DFT results

## ZnO (P63mc) at a doping level of 2.6×10²¹ cm⁻³ (6.25% substitution of O by F), periodic charge-neutral doping, pristine r2SCAN lattice constants, SOC not included
LAK on r2SCAN geometries results
remark: the same calculation in HSE06 missed its lab check
electron optical mass parallel to c for the rigid-band host at equal carrier concentration: 0.567 m0
Drude effective mass transverse to the c axis of the dopant-free host with the same number of electrons in rigid bands: 0.586 m0

## amorphous 4:2:3 indium-gallium-zinc oxide, O atom (of a hydroxyl; neighbours Zn at 2.02 Å (which has 4 O), Zn at 2.05 Å (4 O), In at 2.30 Å (6 O); H at 0.993 Å; 0.99 Å from the defect) at interstitial H (charge +1; as a hydroxyl; nearest metals Zn at 2.3 Å, Zn at 2.4 Å, In at 2.7 Å, In at 2.8 Å and Ga at 2.9 Å)
LAK on r2SCAN geometries results
remark: such values missed their lab check; a learned potential made the glass; the structure isn't a minimum in HSE06; includes a lasting rearrangement of the glass
C_Q (e²qQ/h) of ¹⁷O: -4.10 MHz
electric-field-gradient (EFG) asymmetry η: 0.51

## CO* on Ni(111), surface cell area 0.85 nm²
optB88-vdW//rev-vdW-DF2 results
remark: not checked against measurements
mean adsorption energy (per adsorbate, negative for favorable adsorption) at a surface density of 1.2 nm⁻²: -1.93 eV
mean adsorption energy (per adsorbate, negative for favorable adsorption) at a surface density of 4.7 nm⁻²: -1.92 eV
mean adsorption energy (per adsorbate, negative for favorable adsorption) at a surface density of 7.1 nm⁻²: -1.92 eV
mean adsorption energy (per adsorbate, negative for favorable adsorption) at a surface density of 9.4 nm⁻²: -1.91 eV
mean adsorption energy (per adsorbate, negative for favorable adsorption) at a surface density of 11.8 nm⁻²: -1.71 eV
mean adsorption energy (per adsorbate, negative for favorable adsorption) at a surface density of 14.2 nm⁻²: -1.50 eV

## amorphous Ga-Zn oxide (Ga:Zn = 1:2), Zn atom (bonded to 4 O; 3.27 Å from the defect) at an O vacancy holding one H (charge +1; as H on metal; the missing O was bonded to 2 Ga and 1 Zn; nearest metals Ga at 1.7 Å, Zn at 2.9 Å, Ga at 3.0 Å, Zn at 3.4 Å and Zn at 3.4 Å)
HSE06 on r2SCAN geometries results
remark: such values missed their lab check; a learned potential made the glass
nuclear quadrupole coupling constant C_Q of ⁶⁷Zn: 17.8 MHz

## alpha-GaN, F_i-O_N associate, charge +1, spin 1/2, about C1 symmetry, nucleus: Ga with 4 N at 1.89 to 1.95 Å, 1.89 Å from the atom with the most spin
DFT-HSE06 results
remark: this charge is never the stable one; the isotropic part lacks core polarization
isotropic hyperfine parameter a(⁶⁹Ga): -106 MHz
⁶⁹Ga anisotropic hyperfine parameter b (A∥ = a + 2b): 2.12 MHz

## amorphous InGaO_x (In/Ga = 1/1), O atom (of those within 4 Å) whose 1s level changes most at an O vacancy holding two H (charge 0)
HSE06 on r2SCAN geometries results
remark: such values missed their lab check; a learned potential made the glass; some sites include a lasting rearrangement of the glass
mean absolute ¹⁷O NQCC (C_Q) of 4 oxygen sites: 3.59 MHz
smallest absolute ¹⁷O NQCC (C_Q) of 4 oxygen sites: 3.01 MHz
maximum magnitude of the ¹⁷O quadrupolar coupling constant C_Q over 4 sites: 4.14 MHz
variability (1 SD) in the magnitude of the ¹⁷O QCC (C_Q) across 4 sites: 0.61 MHz

## gas-phase reaction ZrCl3(StBu) → ZrCl3(SH) + Me2C=CH2
transition-state theory on ωB97M-V//PBE0-D3(BJ) results
remark: not checked against measurements
log10 of the high-pressure-limit rate constant in s⁻¹ at 200 °C: -3.4
log10 of the high-pressure-limit rate constant in s⁻¹ at 300 °C: -0.3
log10 of the high-pressure-limit rate constant in s⁻¹ at 400 °C: 1.9

## breakup of the free GeH3(NCO)⁻ ion into separated GeH3 and NCO⁻ fragments
ωB97M-V//ωB97X-D3(BJ) results
remark: not checked against measurements
dissociation energy at 0 K: 0.65 eV

## amorphous In-Ga-Zn oxide (In:Ga:Zn = 10:1:1), O atom (neighbours In at 2.04 Å (which has 5 O), In at 2.08 Å (6 O), In at 2.09 Å (5 O)), defect-free, quenched sample 4
HSE06 ΔSCF on r2SCAN geometries results
remark: not checked against measurements; a learned potential made the glass
XPS chemical shift ΔEb of the O 1s level relative to its mean in the defect-free film: -0.24 eV

## C impurity at the hcp Ru (10-11)[1-210] symmetric tilt GB, interstitial solute, areal density 2.53 nm⁻²
DFT-r2SCAN results
shortest C-Ru contact: 1.94 angstrom
Bader charge qB of the C impurity: -0.81 e
Δδn (normal expansion, relative to clean GB): 0.12 angstrom

## amorphous 2:1:3 indium-gallium-zinc oxide, O atom (bonded to 2 In, 1 Ga and 1 Zn; to 2 In and 1 Ga without the defect; 3.03 Å from the defect) at an O vacancy (charge +2; the missing O was bonded to 2 In, 1 Ga and 1 Zn; nearest metals In at 2.2 Å, Ga at 2.3 Å, In at 2.3 Å, Zn at 2.9 Å and Zn at 3.4 Å)
DFT-r2SCAN results
remark: not checked against measurements; a learned potential made the glass; includes a lasting rearrangement of the glass; without the cell's charged background, about 0.2 eV higher per unit of positive charge; with the core hole its sign may differ
initial-state chemical shift of the O 1s binding energy from its mean in the defect-free film: -0.12 eV
defect-induced initial-state shift in the O 1s binding energy of the same atom: 0.25 eV

## CH3N(C)CH2CH2N(CH3)CH3 on Al/Ni-terminated NiAl(110)
rev-vdW-DF2 results
remark: this method missed its lab check
formation energy E_f with respect to gaseous CH4, NH3 and H2: 5.75 eV